Formula	Case	Method	Remark	E_vac − E_VBM [eV]
molybdenum(IV) sulfide	two-dimensional crystal	revTPSS	-	6.0
Bi2Te3	sheet	PBE+D4	-	5.4
ordered WS0.5Se1.5	two-dimensional crystal	DFT (PBE)	doubtful	5.4
InSbSeTe2	two-dimensional crystal	DFT (PBE)	doubtful	5.6
ZrSnS4	sheet	MS2	-	6.8
MnBiSbTe4	two-dimensional crystal	DFT (PBEsol)	-	4.5
indium monosulfide	two-dimensional crystal, on the lattice of InSe	LAK	-	6.4
MoSSe	two-dimensional crystal	DFT (PBEsol)	-	5.6
ordered W0.5Mo0.5S2	two-dimensional crystal, +0.75% biaxial strain in its plane	HSE06 hybrid DFT	-	6.3
ordered SnS0.5Se0.5	two-dimensional crystal, on the lattice of Ge2SSe	DFT-LDA	-	4.4
BiSb3S6	two-dimensional crystal, +1.6% biaxial strain in its plane	HSE06 hybrid DFT	-	6.1
ordered W0.5Mo0.5Te2	two-dimensional crystal	revTPSS	-	4.9
HfSSe	two-dimensional crystal	r2SCAN meta-GGA	-	6.2
ordered InTe0.5Se0.5	two-dimensional crystal, +1% uniaxial strain in its plane, at right angles to a shortest lattice vector	r2SCAN meta-GGA	doubtful	5.7
Bi3Sb3SeS2Te6	two-dimensional crystal, +0.8% biaxial strain in its plane	HSE06@PBE	doubtful	5.2
SnGeBi4Te8	sheet	optB88-vdW	doubtful	5.3